Simulation summary

Within vdW-DF-cx, In₂Sn₂Te₃ (space group R3̄m, No. 166) is found to have a ΔE_f of -0.24 eV per atom. A (311)-oriented surface of AgTe (space group Fm3̄m, No. 225) was studied in r2SCAN+rVV10, where its specific surface energy equals 0.48 J m-2. SrC6Br (space group P-6m2) was studied in DFT (r2SCAN), where its net magnetic moment μ equals 0.00 μB per atom. Y3ZrO (space group Pm-3m) was studied in DFT (r2SCAN), where its ρ equals 5.32 g/cm^3, its energy above the lowest-energy combination of other phases equals 127 meV per atom, its atomization energy per atom equals 5.34 eV per atom and its Fermi-level density of states equals 0.73 per eV per atom. Within HSE06+D3, AsCd₂I (space group Pmc2₁, No. 26) is found to have an average volume per atom of 31.8 Å³ per atom. Mg2SeS (space group Pna21) was studied in hybrid DFT (HSE06), where its a-axis lattice thermal conductivity at 300 K (BTE, HSE06) equals 10.51 W/m·K, its BTE-calculated LTC along the b axis at 300 K using HSE06 equals 10.26 W/m·K, its phonon thermal conductivity along c at 300 K from Boltzmann transport calculations with the HSE06 hybrid functional equals 11.46 W/m·K, its thermal-conductivity-weighted median phonon mean free path at 300 K from HSE06 BTE calculations equals 104.3 nm, its average isotopically pure lattice thermal conductivity at 300 K (BTE, HSE06) equals 11.26 W/m·K and its fraction of the scattering of heat-carrying phonons arising from four-phonon (4ph) processes in an HSE06 Boltzmann transport calculation at 300 K equals 8.9 %. GaMg₃N₃ (space group P2/m, No. 10) was studied in HSEsol, where its ΔE_f equals -0.78 eV per atom. Within DFT (r2SCAN), the (11-20) surface of K3Zn7InSn6Sb10 (space group R3c) is found to have a specific surface energy of 0.35 J m-2. Within DFT (r2SCAN), iridium diphosphide (IrP₂) (space group Fdd2, No. 43) is found to have a net magnetic moment μ of 0.00 μB per atom. AuBiNa₄ (space group I4₁/amd, No. 141) was studied in DFT (r2SCAN), where its ρ equals 4.34 g/cm^3, its energy above the lowest-energy combination of other phases equals 111 meV per atom and its atomization energy per atom equals 2.02 eV per atom. w-BN (space group P63mc) (temperature: 300) was studied in hybrid DFT (HSE06), where its phonon thermal conductivity along c at 300 K from Boltzmann transport calculations with the HSE06 hybrid functional equals 726.50 W/m·K and its HSE06 isotope effect P = κ_pure/κ_nat − 1 on the lattice thermal conductivity at 300 K equals 91.0 %. In experiments on BN (hexagonal, P63/mmc), the thermal conductivity is 1.7 W/(m K) (polycrystal, along c, 298 K, pyrolytic BN, textured). Within PBEsol, from the Fermi surface, Nd2BiO2 (space group I4/mmm) is found to have a mean free-carrier plasma frequency ω_pl of 4.29 eV. BiMg₃Sm (space group P4/nmm, No. 129) was studied in DFT (PBEsol), where its rigidity modulus equals 17 GPa and its Young's modulus equals 45 GPa. Within r2SCAN+U, CuCmO₂ (space group R3̄m, No. 166) (temperature: 300, grain: 50) (remark: without scattering by spins) is found to have a maximum directional κ_L at 300 K from the r2SCAN+U phonon Boltzmann transport equation of 4.79 W/m·K, a directionally averaged isotopically pure lattice thermal conductivity κ_lat at 300 K from the Boltzmann transport equation with r²SCAN+U of 4.78 W/m·K, an a-axis lattice thermal conductivity κ_lat at 300 K (r2SCAN+U, phonon BTE) of 4.79 W/m·K, a r2SCAN+U phonon thermal conductivity in the b direction at 300 K from the Boltzmann transport equation of 4.79 W/m·K and a phonon thermal conductivity in the c direction at 300 K from the BTE with r2SCAN+U force constants of 4.69 W/m·K. CdGaMg₂ (space group I4/mcm, No. 140) was studied in DFT (r2SCAN), where its net magnetic moment μ equals 0.00 μB per atom. AlAsBeSe (space group Pmn2₁, No. 31) was studied in r2SCAN+rVV10, where its average volume per atom equals 19.9 Å³ per atom. Within r2SCAN+rVV10, a (0001)-oriented surface of C₆Ca₂Zn (space group P3̄m1, No. 164) is found to have a specific surface energy of 0.56 J m-2. Within r2SCAN+U, GaK₄NaO₁₄V₄ (space group P4̄, No. 81) is found to have a B_0 of 35 GPa. Zn3BeSi2O8 (space group R3) was studied in hybrid DFT (HSE06), where its computed E_g^dir equals 5.40 eV. Within r2SCAN+U, CaCuO₆Pt₂ (space group C2/m, No. 12) is found to have a B_0 of 100 GPa. Within r2SCAN+rVV10, AgCd₂GaS₂Se₂ (space group Cm, No. 8) is found to have a ρ of 5.26 g/cm^3, an energy above the lowest-energy combination of other phases of 84 meV per atom and an atomization energy per atom of 3.14 eV per atom. A (101)-oriented surface of Al₃Mg₂Si₅ (space group P4/mmm, No. 123) was studied in DFT (r2SCAN), where its work function equals 4.05 eV. orange HgI2 (space group P42/nmc) was studied in a photodiode's simulation (drift-diffusion, with HSE06's gap and AMSET on r2SCAN's bands), where its photodiode cut-off frequency equals 1.92 GHz, its product of 3 dB bandwidth and QE equals 1.92 GHz, its saturation photocurrent density equals 88.5 A/cm² and its quantum efficiency at a wavelength of 355 nm equals 100 %. FeKO₄Pt (space group P2₁/m, No. 11) was studied in r2SCAN+U, where its max. atomic moment equals 4.00 μ_B, its magnetization equals 0.00 T and its energetic preference for ferromagnetism over the lowest-lying alternative ordering equals -2 meV per magnetic atom. Al₃F₁₂MgNO (space group R3m, No. 160) was studied in a learned potential, harmonic, on a structure that the potential relaxed and DFT didn't, where its frequency of the softest zone-centre optic mode with a machine-learning interatomic potential (negative when imaginary) equals 57 cm⁻¹, its maximum phonon frequency at Γ from a machine-learned interatomic potential (no NAC) equals 2423 cm⁻¹, its lowest phonon frequency at cell-doubling wavevectors from a machine-learning potential (negative if imaginary) equals 42 cm⁻¹, its wavenumber of the largest imaginary mode from a machine-learned force field (written as negative, 0 if absent) equals 0 cm⁻¹, its maximum phonon frequency (machine-learning potential) equals 2428 cm⁻¹ and its first moment of the normalised phonon DOS from a machine-learned potential equals 387 cm⁻¹. Within r2SCAN+U, O₄PbTl₂V (space group Pnma, No. 62) is found to have a B_0 of 15 GPa. AlTi(BO3)2 (space group P2/c) was studied in r2SCAN+U (remark: the magnetic order is undecided), where its max. atomic moment equals 0.73 μ_B, its magnetization equals 0.13 T and its energetic preference for ferromagnetism over the lowest-lying alternative ordering equals 0.0 meV per magnetic atom. N₂NaO₂Sc₂Zr (space group P6₃/mmc, No. 194) was studied in r2SCAN+rVV10, where its rigidity modulus equals 111 GPa and its Young's modulus equals 271 GPa. Within r2SCAN+U, Ca2Fe3Sb(PO4)6 (space group R3) (remark: without scattering by spins) is found to have an a-axis lattice thermal conductivity κ_lat at 300 K (r2SCAN+U, phonon BTE) of 1.47 W/m·K, a r2SCAN+U phonon thermal conductivity in the b direction at 300 K from the Boltzmann transport equation of 1.47 W/m·K, a phonon thermal conductivity in the c direction at 300 K from the BTE with r2SCAN+U force constants of 1.17 W/m·K, a maximum directional κ_L at 300 K from the r2SCAN+U phonon Boltzmann transport equation of 1.47 W/m·K and a directionally averaged isotopically pure lattice thermal conductivity κ_lat at 300 K from the Boltzmann transport equation with r²SCAN+U of 1.37 W/m·K. WSiP3 (space group R-3m) was studied in rev-vdW-DF2, where its net magnetic moment μ equals 0.00 μB per atom. Within DFT (r2SCAN), Mg₅Sb₁₂Sn₆Zn (space group I4̄, No. 82) is found to have an average volume per atom of 34.2 Å³ per atom. Ti2O3 (space group Pbcn) was studied in r2SCAN+U, where its ΔE_f equals -3.13 eV per atom. In experiments on Ti2O3 (β, R-3c), the formation enthalpy is -1520.9 kJ/mol (298 K).